Simulation summary

r2SCAN+rVV10 on rev-vdW-DF2 geometries run on bare Al(111), ordered monolayer of the phosphonic acid C6H6F9O3P (R-PO(OH)2 → RPO3H* + ½ H2, R = 1H,1H,2H,2H-perfluorohexyl), 3.63 molecules per nm², 1 per cell (remark: not checked against measurements; a thicker slab binds a little more weakly) finished: ΔE_rxn per molecule (vs uncoated surface + gas, negative if favourable) = -3.05 eV